Calculated properties

bixbyite-phase In₂O₃ (111) surface after fluorination (10.1 × 10¹⁴ F atoms/cm²), surface O atom (bonded to 3 In; 1.4 Å below the surface's top heavy atom; one of 3 alike)
functional: r²SCAN+rVV10
remark: one of several forms of this termination
shortest O-In bond distance: 2.05 Å
longest O–In bond: 2.17 Å